Simulation summary

Mo impurity at the (11$\bar{2}$4) symmetric tilt boundary with [1$\bar{1}$00] tilt axis in hexagonal close-packed Ru, Γ = 1/0.65 atoms/nm² | r²SCAN (remark: not checked against measurements; the host has moments that may be an artifact) | free-surface segregation energy, ΔE$_{seg}$^FS, relative to substitutional solute in bulk Ru, for the lowest-energy site on either fracture surface (negative = segregation favored): -0.22 eV
W at the coincidence interface of Ru(0001) with β-Si3N4(0001), one solute atom per 1.58 nm², matched at 25:3 surface cells, rotated by 30°, Si3N4 strained by 2.6% and 2.6% | r²SCAN (remark: not checked against measurements; an idealized interface, with no sites tried inside the Si3N4; may not be fully relaxed; includes a transfer of charge that parted faces wouldn't have) | ΔE$_{seg}$ (free surface) for a solute moving from a bulk Ru substitutional site onto the Si$_3$N$_4$ fracture surface, negative if bound: 2.48 eV
interfacial Co at coincident Ru(0001)/TiN(001), one solute per 1.01 nm² of interface, lattice-matched at 16:11 surface cells with a 4.3° twist, mismatch strain of 3.1% and -0.2% taken up by TiN | r²SCAN (remark: not checked against measurements; an idealized interface, with no sites tried inside the TiN) | ΔE$_{seg}$ (free surface) for a solute moving from a bulk Ru substitutional site onto the TiN fracture surface, negative if bound: 1.88 eV